First-principles data

When cotunnite-type SrH2 [Pnma, No. 62] is calculated with diffusion Monte Carlo on cohesion (with LDA's fixed nodes), the cohesive energy by diffusion Monte Carlo is 2.77 eV per atom. Experiment gives it a cohesive energy of 2.69 eV per atom.